Calculated properties

Bi₄O₄Cl₃Br (Amm2) | r²SCAN+D4 (remark: doubtful: it includes the strain energy of another functional's geometry) | formation energy: -1.48 eV per atom
Ti₃Hf₃CN₅ (P2/m) | PET-MAD-S 1.6 (machine-learned potential) | mean atomic volume: 10.8 Å3/atom
Sn₂Si₄C₅Ge (P3m1), (10-10) biaxial strain, ε∥ = +3.6%, ε⊥ = 0 | DFT-r2SCAN | mean NN distance: 2.017 angstrom | shortest C–neighbor distance in the first coordination shell: 1.905 angstrom | distance from carbon to the furthest atom in its first coordination sphere: 2.298 angstrom
AlGaB₂N₄ (Pm) | DFT-r2SCAN | mean atomic volume: 8.4 Å3/atom
Mn₄N (Pm-3m) | WC (remark: doubtful) | magnetic moment: 0.31 μB per atom; vs experiment: saturation moment per atom = 0.24 μB
HgZn2S2Se (Imm2) | PW91 | formation energy: -0.58 eV per atom
VO₂ (I4₁/amd) | DFT-HSE06 | magnetic moment: 0.33 μB per atom
NbO₂ (P6₃/mmc) | HSE06+D3(BJ) | calculated band gap: 0.00 eV; vs experiment: NbO2 (I41/a): band gap = 0.88 eV
Fe (Fm-3m) | DFT-PBE | DOS within ~0.2 eV of EF: 1.657 states/eV per atom | mean Fermi speed: 3.692 10⁵ m/s
ScBiSe2Te, sheet | DFT (LDA) (remark: doubtful) | E_vac − E_VBM: 4.87 eV
AlCu₂ScO₄ (P-3m1), lattice parameters set to ScCu₂GaO₄ values | DFT-PBEsol (remark: without LO-TO splitting) | maximum zone-center phonon frequency (no LO-TO splitting): 727 1/cm
MgCaSrBaGe₂O₈ (P3m1) | HSE06@PBE | calculated band gap: 5.35 eV